NV defect (q = −1) in (+0.8, +0.8, 0)%-strained diamond with Si in each of three side positions (0.7% of C as C-13, 10% of Si as Si-29) by PBE (216 sites) and PyCCE → number of nuclear memory qubits per defect 0.480, Ramsey coherence time T<sub>2</sub>* 2.61 µs, transverse relaxation time T<sub>2</sub> 1.41 ms
OV⁰ defect with side-site Ge in cubic SiC (6.4% C-13, 0.5% Si-29) strained by (−1%, −1%, 0%) by r2SCAN hyperfine tensors → number of nuclear memory qubits per defect 0.907